We ran rev-vdW-DF2 on the HfSi(210) surface reaction SiFI* → SiI* + F* (Si-terminated slab, cell edges b < c < a) and found that its transition-state F–Si bond length for the bond being broken is 2.32 Å, its magnitude of the TS imaginary frequency with the slab atoms held fixed is 162 cm-1, its q$_{Bader}$(ads) at the TS is -0.88 e and its ZPE correction to the forward barrier is -0.03 eV.
We ran rev-vdW-DF2 on F elimination from adsorbed SiClF$_3$ to adsorbed SiClF$_2$ on Si-terminated ZrSi$_2$(021) (lattice axes c < a < b) (remark: the saddle is mainly another motion than the bond's breaking) and found that its transition-state F–Si bond length for the bond being broken is 1.72 Å, its magnitude of the TS imaginary frequency with the slab atoms held fixed is 47 cm-1, its q$_{Bader}$(ads) at the TS is -0.42 e and its ZPE correction to the forward barrier is -0.04 eV.